formula & symmetry & theory & density [g/cm3] & decomposition energy (negative if stable) [meV/atom] & cohesion energy [eV atom⁻¹] & density of states at the Fermi level [per eV per atom] \\
\hline
ScMg2Si2 & P2_1/m & DFT (r2SCAN) & 2.51 & 82 & 3.74 & 0.24 \\